Task: estimate the DFT-PBEsol result for rock-salt uranium mononitride.
Answer: net moment 0.56 μB/atom

Q: What does B3LYP give for CuFeS2 (I-42d)?
A: The spin moment of Fe is 3.61 μB.
Experiment gives it an ordered moment of 3.8 μB (chalcopyrite, for Fe).

Task: estimate the r2SCAN with independent particles and G0W0's gap result for chalcopyrite zinc silicon diarsenide (r²SCAN-relaxed geometry).
Answer: electronic permittivity 10.1
Measurements on it find an electronic permittivity of 10.475 (along c).

Q: What does r2SCAN0 give for W5B21 (P63/m)?
A: The bulk modulus is 310 GPa.